Calculated properties

Q: What does HSE06 at r2SCAN's lattice give for a nearest-neighbor P$_{Si}$–Si$_{Hf}$ pair in zircon-type hafnium silicate (charge +1, Cs symmetry) (remark: the structure may be metastable in r2SCAN)?
A: The mean P–O distance (defect P to 4 O neighbours) is 1.534 Å.